* BaSBr (space group Immm): DFT-PBEsol formation enthalpy -1.93 eV per atom
* Zr$_3$AgZn$_2$ (space group P4/mmm): DFT-r2SCAN formation enthalpy -0.20 eV per atom